Calculated properties

| crystal | symmetry | system | functional | near-Fermi-level density of states (DOS, window half-width ≈ 0.4 eV) [states/eV per atom] |
|---|---|---|---|---|
| Hf2V3Mo2 | C2/m | - | r²SCAN+SOC | 1.266 |
| A15 Nb3Sn | - | Pt_Sn, 1 out of 8 | hybrid DFT (HSE06) | 0.864 |
| LiRhGa2 | Fm-3m | neutral Li-on-Rh antisite, 64-atom cell | TM | 0.348 |
| Ag6Al | C2/m | Au_Ag (next to 11 Ag and 1 Al), 1 out of 24 | DFT (r2SCAN) | 0.260 |